RbCuSn3 [I4mm]
functional: DFT-r2SCAN
mass density: 6.20 g/cm³
formation energy with respect to competing phases: 65 meV/atom
cohesive energy of the solid: 2.97 eV/atom
density of states at the Fermi energy: 0.38 per eV per atom

K2HgGeTe4 [I-42m]
functional: DFT-r2SCAN
mass density: 5.25 g/cm³
formation energy with respect to competing phases: -10 meV/atom
cohesive energy of the solid: 2.53 eV/atom

Sc5Ge2Sb2 [Cmce]
functional: DFT-r2SCAN
mass density: 5.15 g/cm³
formation energy with respect to competing phases: -18 meV/atom
cohesive energy of the solid: 4.69 eV/atom
density of states at the Fermi energy: 0.76 per eV per atom

α-spodumene (LiAlSi2O6)
functional: DFT-r2SCAN
mass density: 3.17 g/cm³
cohesive energy of the solid: 6.18 eV/atom
experiment: density 3.15 g/cm³ (low spodumene, monoclinic, 293 K)

CaGaSn [P6_3/mmc]
functional: DFT-r2SCAN
mass density: 4.95 g/cm³
formation energy with respect to competing phases: -21 meV/atom
cohesive energy of the solid: 3.32 eV/atom
density of states at the Fermi energy: 0.10 per eV per atom

SrZrSe3 [Pnma]
functional: r2SCAN+rVV10
mass density: 5.35 g/cm³
formation energy with respect to competing phases: 0 meV/atom
cohesive energy of the solid: 5.09 eV/atom

Sr2Pd4Zn5 [Fmmm]
functional: DFT-r2SCAN
mass density: 7.18 g/cm³
formation energy with respect to competing phases: 26 meV/atom
cohesive energy of the solid: 3.04 eV/atom
density of states at the Fermi energy: 0.29 per eV per atom

NaCa4Ti4NbSi5O25 [P1]
functional: r2SCAN+U
mass density: 3.59 g/cm³
formation energy with respect to competing phases: 1 meV/atom

Hf16C5N3 [R-3m]
functional: DFT-r2SCAN
mass density: 12.77 g/cm³
formation energy with respect to competing phases: 53 meV/atom
cohesive energy of the solid: 7.38 eV/atom
density of states at the Fermi energy: 0.46 per eV per atom

Ba2Sc2O5 [Pbam]
functional: r2SCAN+rVV10
mass density: 5.30 g/cm³
formation energy with respect to competing phases: 21 meV/atom
cohesive energy of the solid: 6.50 eV/atom

ordered InAs0.75P0.25 [Pmm2]
functional: r2SCAN+rVV10
mass density: 5.41 g/cm³
formation energy with respect to competing phases: 2 meV/atom
cohesive energy of the solid: 3.27 eV/atom

NaFe2As2 [I4/mmm]
functional: DFT-r2SCAN
mass density: 4.87 g/cm³
cohesive energy of the solid: 3.53 eV/atom
density of states at the Fermi energy: 0.142 per eV per atom

Ba2IrO3 [Immm]
functional: DFT-r2SCAN
mass density: 8.17 g/cm³
formation energy with respect to competing phases: 63 meV/atom
cohesive energy of the solid: 5.41 eV/atom
density of states at the Fermi energy: 0.27 per eV per atom

Cu16Hg7OsSi8Te24S8 [Cm]
functional: r2SCAN+rVV10
mass density: 6.40 g/cm³
formation energy with respect to competing phases: 96 meV/atom
cohesive energy of the solid: 3.33 eV/atom

Ag16Cd7Ge8TaTe8Se24 [Cm]
functional: r2SCAN+rVV10
mass density: 5.88 g/cm³
formation energy with respect to competing phases: 80 meV/atom
cohesive energy of the solid: 3.16 eV/atom
density of states at the Fermi energy: 0.13 per eV per atom

Sr3NiZn2 [Pnma]
functional: r2SCAN+rVV10
mass density: 4.27 g/cm³
formation energy with respect to competing phases: 36 meV/atom
cohesive energy of the solid: 2.47 eV/atom
density of states at the Fermi energy: 0.71 per eV per atom

Cu2Hg3S4 [Pbcn]
functional: r2SCAN+rVV10
mass density: 7.25 g/cm³
formation energy with respect to competing phases: 135 meV/atom
cohesive energy of the solid: 2.64 eV/atom

La2PtO4 [I4/mmm], no spin
functional: DFT-r2SCAN
mass density: 8.50 g/cm³
cohesive energy of the solid: 6.33 eV/atom
density of states at the Fermi energy: 0.213 per eV per atom

Ca2MnF6 [P-3m1]
functional: r2SCAN+U
mass density: 3.60 g/cm³
formation energy with respect to competing phases: 17 meV/atom

Y3AgN [Imma]
functional: DFT-r2SCAN
mass density: 5.97 g/cm³
formation energy with respect to competing phases: -4 meV/atom
cohesive energy of the solid: 4.93 eV/atom
density of states at the Fermi energy: 0.76 per eV per atom

Sr16Ge7O28(PO4) [P1]
functional: r2SCANh
mass density: 4.89 g/cm³
formation energy with respect to competing phases: 43 meV/atom

LaCuSn [P6_3/mmc]
functional: DFT (LDA)
mass density: 7.60 g/cm³
formation energy with respect to competing phases: -19 meV/atom
density of states at the Fermi energy: 0.23 per eV per atom

β′-AgZn [Pm-3m]
functional: DFT-r2SCAN
mass density: 9.27 g/cm³
formation energy with respect to competing phases: 19 meV/atom
cohesive energy of the solid: 2.19 eV/atom
density of states at the Fermi energy: 0.24 per eV per atom

Rb2Cd5As4 [Cmcm]
functional: DFT-r2SCAN
mass density: 5.71 g/cm³
formation energy with respect to competing phases: -8 meV/atom
cohesive energy of the solid: 2.08 eV/atom

KFeF3 [Cmmm]
functional: r2SCAN+U
mass density: 3.61 g/cm³
formation energy with respect to competing phases: -21 meV/atom

Mg4Sn4O11 [P1]
functional: DFT-r2SCAN
mass density: 5.71 g/cm³
formation energy with respect to competing phases: 133 meV/atom
cohesive energy of the solid: 4.83 eV/atom

ScMgB [P-3m1]
functional: r2SCAN+rVV10
mass density: 2.67 g/cm³
formation energy with respect to competing phases: 20 meV/atom
cohesive energy of the solid: 4.56 eV/atom
density of states at the Fermi energy: 0.65 per eV per atom

CaZn2F6 [Pnma]
functional: DFT-r2SCAN
mass density: 4.28 g/cm³
formation energy with respect to competing phases: 8 meV/atom
cohesive energy of the solid: 4.28 eV/atom

CeAgAs2 [P4/nmm]
functional: r2SCAN+rVV10
mass density: 7.74 g/cm³
formation energy with respect to competing phases: -49 meV/atom
cohesive energy of the solid: 4.32 eV/atom
density of states at the Fermi energy: 0.79 per eV per atom

Hg2ZnS3 [Cc]
functional: r2SCAN+rVV10
mass density: 6.70 g/cm³
formation energy with respect to competing phases: 35 meV/atom
cohesive energy of the solid: 2.52 eV/atom

ScIr6Si4 [P-6m2]
functional: DFT-r2SCAN
mass density: 13.75 g/cm³
formation energy with respect to competing phases: 8 meV/atom
cohesive energy of the solid: 6.81 eV/atom
density of states at the Fermi energy: 0.27 per eV per atom

Ti4CO5 [C2/m]
functional: DFT-r2SCAN
mass density: 4.34 g/cm³
formation energy with respect to competing phases: 51 meV/atom
cohesive energy of the solid: 6.81 eV/atom
density of states at the Fermi energy: 0.39 per eV per atom